DFT results

[r2SCAN+rVV10] HfSnTe4 [Cmc21]: average volume per atom = 32 Å³ per atom
[HISS+SOC] monoclinic barium calcium silver oxide (BaCa2Ag3O6) [C2/m]: calculated band gap Eg = 0.0 eV
[DFT-PBEsol] trigonal Au-Pd-In-Sn compound AuPd2InSn4 [P-3m1]: mean density of states in a window of roughly ±0.2 eV centred on EF = 0.388 states/eV per atom
[DFT-PBEsol] tetragonal thulium manganese germanide (TmMn2Ge2) [I4/mmm], biaxially strained by +3% in the (110) plane, cell otherwise fixed: net spin moment = 1.1 μB/atom